- Pca2₁ ZrO2 with 18.8% Sc on cation sites, compensated by vacancies on 4.69% of O sites, zero stress, single Zr26Sc6O61 SQS, lowest-energy unconstrained switching path found, 32 f.u. reversed: PBEsol (remark: not checked against measurements; a more distorted form of the stress-free polar phase is lower) activation barrier for ferroelectric switching 13.3 meV per formula unit
- polar orthorhombic (Pca21) HfO2 with Ca on 6.25% of the cation sites and compensating vacancies on 3.12% of the O sites, stress-free, one quasi-random Hf30Ca2O62 cell, uniform polarization reversal with the polar and spacer layers swapping roles: r2SCAN (remark: not checked against measurements) activation barrier for ferroelectric switching 66.8 meV per formula unit, E_reversed − E_initial (dopants fixed in place) 43.1 meV per formula unit, ½ΔP on switching, c-axis component 44.9 μC/cm²